Simulation summary

Lu2Ru3Pt in R-3m by SevenNet-0 (machine-learned potential) → bulk modulus B 195 GPa
Hf2AlN in Immm by GGA-PBEsol → bulk modulus B 155 GPa
HfAgGa in P-6m2 by GGA-PBEsol → bulk modulus B 131 GPa
BaMgAu2Sn in I-4m2 by SevenNet-0 (machine-learned potential) → bulk modulus B 51 GPa
ordered Nb0.5Ta0.5WSi in Fmm2 by HSE06 → bulk modulus B 261 GPa
V4Ta in R-3m by PET-MAD-S 1.6 (machine-learned potential) → bulk modulus B 149 GPa
InSbO3 in R3m by SevenNet-0 (machine-learned potential) → bulk modulus B 66 GPa
Ag8CuNi in Cmmm by GGA-PBEsol → bulk modulus B 130 GPa
AcGaF6 in R-3m by GGA-PBEsol → bulk modulus B 108 GPa
Ta2Pd3RhAl2 in I4mm by PET-OMAD-S (machine-learned potential) → bulk modulus B 192 GPa
TiMoPtNi in Pmmm by PET-OMat-S (machine-learned potential) → bulk modulus B 197 GPa
CsRbSe in P4/nmm by PET-OMAD-S (machine-learned potential) → bulk modulus B 14 GPa